When a neutral vanadium vacancy defect in Ga2VO4 (space group #74) (V-rich conditions) is calculated with r2SCAN+U, the formation energy is 1.11 eV.